DFT results

| formula | system | method | remark | energy of the transition state relative to the gas-phase reactant [eV] |
|---|---|---|---|---|
| splitting of surface-bound Si2H6 into 2 surface-bound SiH3 fragments on molybdenum(110) with a pre-existing fluorine coverage of 7.1 atoms per nm² | 1.12 nm² cell | rev-vdW-DF2 | this method missed its lab check on clean surfaces' barriers; the layer rearranges into a higher form than its reference, and a lower one may exist; further bonds break past the saddle | -2.22 |
| the reaction cyclo[CH(CH2CH3)CH2CH2CH2CH2]* → cyclo[C(CH2CH3)CH2CH2CH2CH2]* + H* on Ru(10-11) | - | RPBE//rev-vdW-DF2 | - | 1.33 |